DFT results

[r2SCAN+rVV10] In(SeO3)Cl (space group Pbca): energy per unit area required to peel a layer from the bulk = 17.2 meV/Å², E_exf = 36 meV per atom, ionization potential of the 2D sheet = 7.71 eV, depth of the monolayer conduction band minimum below the vacuum level = 3.44 eV, layer thickness z_max − z_min from atomic coordinates = 6.69 angstrom
[r2SCAN+rVV10] Ti2MoTe6 (space group C2/m): energy per unit area required to peel a layer from the bulk = 20.8 meV/Å², E_exf = 82 meV per atom, exfoliation energy from a more stable stacking = 22.0 meV/Å², monolayer DOS at EF = 0.35 per eV per atom, work function of the layer = 4.96 eV
[r2SCAN+rVV10] La4ON2 (space group R-3m): energy per unit area required to peel a layer from the bulk = 84.3 meV/Å², E_exf = 141 meV per atom, exfoliation energy from a more stable stacking = 85.2 meV/Å², monolayer DOS at EF = 0.29 per eV per atom, monolayer band overlap = 0.65 eV
[r2SCAN+rVV10] Ca(AsF6)2 (calcium hexafluoroarsenate) (space group P-4m2, No. 115): energy per unit area required to peel a layer from the bulk = 9.3 meV/Å², E_exf = 17 meV per atom, ionization potential of the 2D sheet = 10.99 eV, depth of the monolayer conduction band minimum below the vacuum level = 4.32 eV
[r2SCAN+rVV10] ZrSe2Br2 (space group C2/m, No. 12): energy per unit area required to peel a layer from the bulk = 14.7 meV/Å², E_exf = 62 meV per atom, ionization potential of the 2D sheet = 6.14 eV, depth of the monolayer conduction band minimum below the vacuum level = 4.39 eV
[r2SCAN+rVV10] NaPdBr4 (space group P21/c, No. 14): energy per unit area required to peel a layer from the bulk = 15.0 meV/Å², E_exf = 69 meV per atom, ionization potential of the 2D sheet = 6.77 eV, depth of the monolayer conduction band minimum below the vacuum level = 5.98 eV
[r2SCAN+rVV10] Ce2PbAt2 (space group P-3m1, No. 164): energy per unit area required to peel a layer from the bulk = 13.2 meV/Å², E_exf = 49 meV per atom, exfoliation energy from a more stable stacking = 13.6 meV/Å²
[r2SCAN+rVV10] Ta2Te (space group P4/nmm, No. 129): energy per unit area required to peel a layer from the bulk = 32.8 meV/Å², E_exf = 65 meV per atom, monolayer DOS at EF = 0.88 per eV per atom, work function of the layer = 3.79 eV, layer thickness z_max − z_min from atomic coordinates = 7.62 angstrom
[r2SCAN+U+rVV10] VF4 (vanadium(IV) fluoride) (space group I4/mmm, No. 139): energy per unit area required to peel a layer from the bulk = 20.8 meV/Å², E_exf = 61 meV per atom, ionization potential of the 2D sheet = 8.85 eV, depth of the monolayer conduction band minimum below the vacuum level = 6.79 eV
[r2SCAN+rVV10] ZnSeO3 (space group C2/m): energy per unit area required to peel a layer from the bulk = 14.3 meV/Å², E_exf = 31 meV per atom, exfoliation energy from a more stable stacking = 17.6 meV/Å², ionization potential of the 2D sheet = 5.80 eV
[r2SCAN+U+rVV10] MnInBr2Cl (space group P21/m, No. 11): energy per unit area required to peel a layer from the bulk = 13.3 meV/Å², E_exf = 56 meV per atom, ionization potential of the 2D sheet = 6.32 eV, depth of the monolayer conduction band minimum below the vacuum level = 3.12 eV
[r2SCAN+rVV10] PbC12N4H10Br2 (space group P-1, No. 2): energy per unit area required to peel a layer from the bulk = 12.8 meV/Å², E_exf = 29 meV per atom, ionization potential of the 2D sheet = 5.20 eV